First-principles data

amorphous In-Ga-Zn-O (In:Ga:Zn = 10:1:1), O atom (bonded to 4 In; 3.49 Å from the defect) at interstitial H (charge -1; as a hydroxyl; nearest metals In at 2.6 Å, In at 2.6 Å, In at 2.8 Å, In at 2.9 Å and In at 3.0 Å) by r²SCAN (remark: not checked against measurements; a learned potential made the glass; it may ionize in a larger cell; metals trap two of the electrons, and in HSE06 such forms are almost never as stable as charge +1; includes a lasting rearrangement of the glass; without the cell's charged background, about 0.2 eV higher per unit of positive charge; with the core hole its sign may differ) => initial-state O 1s binding energy relative to the average for oxygen in the defect-free film 0.12 eV, initial-state ΔBE(O 1s) vs. the same atom without the defect -0.04 eV
amorphous InGaZnO4 of low density (4.75 g/cm³), O atom (bonded to 1 In, 1 Ga and 1 Zn; 3.41 Å from the defect) at an O vacancy holding one H (charge -1; as H on metal; the missing O was bonded to 1 Ga and 2 Zn; nearest metals Ga at 1.8 Å, Zn at 2.3 Å, Zn at 2.7 Å, In at 3.1 Å and Ga at 3.8 Å) by r²SCAN (remark: not checked against measurements; a learned potential made the glass; metals trap two of the electrons, and in HSE06 such forms are almost never as stable as charge +1; without the cell's charged background, about 0.2 eV higher per unit of positive charge; with the core hole its sign may differ) => initial-state O 1s binding energy relative to the average for oxygen in the defect-free film -0.37 eV, initial-state ΔBE(O 1s) vs. the same atom without the defect 0.12 eV
amorphous In-Ga-Zn oxide (In:Ga:Zn = 2:1:1), O atom (of a hydroxyl; neighbours Ga at 1.95 Å (which has 4 O), Zn at 2.08 Å (4 O), Zn at 2.10 Å (5 O); H at 0.992 Å; 0.99 Å from the defect) at interstitial H (charge -1; as a hydroxyl; nearest metals Ga at 2.3 Å, Ga at 2.4 Å, Zn at 2.6 Å, Zn at 2.6 Å and Zn at 2.6 Å) by r²SCAN (remark: not checked against measurements; a learned potential made the glass; it may ionize in a larger cell; metals trap two of the electrons, and in HSE06 such forms are almost never as stable as charge +1; without the cell's charged background, about 0.2 eV higher per unit of positive charge; with the core hole its sign may differ) => initial-state O 1s binding energy relative to the average for oxygen in the defect-free film 1.03 eV, initial-state ΔBE(O 1s) vs. the same atom without the defect 1.15 eV
amorphous In-Ga-Zn oxide (In:Ga:Zn = 5:1:6), O atom (of a hydroxyl; neighbours Zn at 2.03 Å (which has 4 O), In at 2.25 Å (6 O), In at 2.33 Å (6 O); H at 0.971 Å; 0.97 Å from the defect) at interstitial H (charge +1; as a hydroxyl; nearest metals Zn at 2.4 Å, Zn at 2.6 Å, In at 2.7 Å, In at 2.9 Å and Zn at 3.0 Å) by r²SCAN (remark: not checked against measurements; a learned potential made the glass; without the cell's charged background, about 0.2 eV higher per unit of positive charge; with the core hole its sign may differ) => initial-state O 1s binding energy relative to the average for oxygen in the defect-free film 1.19 eV, initial-state ΔBE(O 1s) vs. the same atom without the defect 1.89 eV
a-In-Zn-O (cation ratio In:Zn = 1:3), O atom (bonded to 2 In and 2 Zn; 3.12 Å from the defect) at an O vacancy (charge +2; the missing O was bonded to 3 In and 1 Zn; nearest metals Zn at 1.7 Å, In at 2.6 Å, In at 2.7 Å, In at 2.8 Å and Zn at 3.2 Å) by r²SCAN (remark: not checked against measurements; a learned potential made the glass; includes a lasting rearrangement of the glass; without the cell's charged background, about 0.2 eV higher per unit of positive charge; with the core hole its sign may differ) => initial-state O 1s binding energy relative to the average for oxygen in the defect-free film 0.36 eV, initial-state ΔBE(O 1s) vs. the same atom without the defect 0.27 eV
amorphous In-Ga-Zn oxide (In:Ga:Zn = 3:1:1), O atom (bonded to 4 In; 2.76 Å from the defect) at interstitial H (charge -1; as H on metal; nearest metals In at 1.9 Å, In at 2.1 Å, In at 2.9 Å, In at 3.2 Å and In at 3.7 Å) by r²SCAN (remark: not checked against measurements; a learned potential made the glass; usually not the lowest form at this charge; includes a lasting rearrangement of the glass; without the cell's charged background, about 0.2 eV higher per unit of positive charge; with the core hole its sign may differ) => initial-state O 1s binding energy relative to the average for oxygen in the defect-free film 0.20 eV, initial-state ΔBE(O 1s) vs. the same atom without the defect -0.04 eV
amorphous In-Ga-Zn oxide (In:Ga:Zn = 1:2:1), O atom (bonded to 1 In and 3 Zn; 2.60 Å from the defect) at an O vacancy holding one H (charge +1; as H on metal; the missing O was bonded to 1 In, 2 Ga and 1 Zn; nearest metals Ga at 1.8 Å, Ga at 2.1 Å, In at 2.2 Å, Zn at 2.4 Å and Zn at 3.6 Å) by r²SCAN (remark: not checked against measurements; a learned potential made the glass; without the cell's charged background, about 0.2 eV higher per unit of positive charge; with the core hole its sign may differ) => initial-state O 1s binding energy relative to the average for oxygen in the defect-free film 0.14 eV, initial-state ΔBE(O 1s) vs. the same atom without the defect 0.26 eV
a-Ga-Zn-O (cation ratio Ga:Zn = 1:1), O atom (bonded to 2 Ga and 1 Zn; 2.75 Å from the defect) at interstitial H (charge -1; as H on metal; nearest metals Ga at 1.6 Å, Ga at 2.2 Å, Ga at 3.0 Å, Zn at 3.1 Å and Zn at 3.3 Å) by r²SCAN (remark: not checked against measurements; a learned potential made the glass; usually not the lowest form at this charge; without the cell's charged background, about 0.2 eV higher per unit of positive charge; with the core hole its sign may differ) => initial-state O 1s binding energy relative to the average for oxygen in the defect-free film -0.11 eV, initial-state ΔBE(O 1s) vs. the same atom without the defect -0.18 eV
amorphous-phase Ga₂O₃, O atom (bonded to 3 Ga; 3.03 Å from the defect) at interstitial H (charge +1; as a hydroxyl; nearest metals Ga at 2.4 Å, Ga at 2.5 Å, Ga at 2.6 Å, Ga at 2.6 Å and Ga at 2.7 Å) by r²SCAN (remark: not checked against measurements; a learned potential made the glass; without the cell's charged background, about 0.2 eV higher per unit of positive charge; with the core hole its sign may differ) => initial-state O 1s binding energy relative to the average for oxygen in the defect-free film 0.24 eV, initial-state ΔBE(O 1s) vs. the same atom without the defect 0.11 eV
a-In-Ga-O (cation ratio In:Ga = 3:1), O atom (bonded to 2 In and 1 Ga; 3.65 Å from the defect) at interstitial H (charge -1; as a hydroxyl; nearest metals In at 2.6 Å, In at 2.8 Å, In at 2.8 Å, In at 2.9 Å and Ga at 3.0 Å) by r²SCAN (remark: not checked against measurements; a learned potential made the glass; the structure isn't a minimum in HSE06; it may ionize in a larger cell; metals trap two of the electrons, and in HSE06 such forms are almost never as stable as charge +1; includes a lasting rearrangement of the glass; without the cell's charged background, about 0.2 eV higher per unit of positive charge; with the core hole its sign may differ) => initial-state O 1s binding energy relative to the average for oxygen in the defect-free film 0.19 eV, initial-state ΔBE(O 1s) vs. the same atom without the defect -0.23 eV
amorphous In-Ga-Zn-O (In:Ga:Zn = 3:1:2), O atom (bonded to 2 In and 1 Zn; to 2 In and 2 Zn without the defect; 3.08 Å from the defect) at an O vacancy (charge +2; the missing O was bonded to 2 In and 1 Ga; nearest metals In at 2.2 Å, In at 2.5 Å, Ga at 3.0 Å, Ga at 3.1 Å and In at 3.3 Å) by r²SCAN (remark: not checked against measurements; a learned potential made the glass; includes a lasting rearrangement of the glass; without the cell's charged background, about 0.2 eV higher per unit of positive charge; with the core hole its sign may differ) => initial-state O 1s binding energy relative to the average for oxygen in the defect-free film -0.15 eV, initial-state ΔBE(O 1s) vs. the same atom without the defect 0.07 eV
amorphous In-Ga-Zn-O (In:Ga:Zn = 1:4:1), O atom (bonded to 1 In and 2 Ga; 2.69 Å from the defect) at an O vacancy holding two H (charge 0; as two H on metals; the missing O was bonded to 3 Ga; nearest metals Ga at 1.8 Å, Ga at 2.0 Å, Ga at 2.4 Å, Ga at 2.8 Å and Zn at 3.2 Å) by r²SCAN (remark: not checked against measurements; a learned potential made the glass; with the core hole its sign may differ) => initial-state O 1s binding energy relative to the average for oxygen in the defect-free film 0.15 eV, initial-state ΔBE(O 1s) vs. the same atom without the defect -0.15 eV